Simulation summary

When Cu(CH3C(O)CHC(CH2)O)(acac) adsorbed on Cu(111) (acac: acetylacetonate) is calculated with rev-vdW-DF2, the shortest bond from adsorbate Cu to surface Cu is 2.44 Å, the shortest bond from adsorbate C to surface Cu is 2.08 Å, the shortest bond from adsorbate O to surface Cu is 2.01 Å, the longest C-C bond length within the adsorbate is 1.51 Å, the longest Cu-O bond length within the adsorbate is 2.11 Å and the longest C-O bond length within the adsorbate is 1.31 Å.
When Cu(Me-amd) adsorbed on Al-terminated θ-CuAl2(001) (Me-amd: N,N'-dimethylacetamidinate) is calculated with rev-vdW-DF2 (remark: some starts fell apart, so it may be short-lived), the shortest bond from adsorbate Cu to surface Cu is 2.33 Å, the shortest bond from adsorbate Cu to surface Al is 2.51 Å, the shortest bond from adsorbate N to surface Al is 1.95 Å, the Cu-N bond length within the adsorbate is 1.90 Å, the longest C-N bond length within the adsorbate is 1.46 Å and the C-C bond length within the adsorbate is 1.51 Å.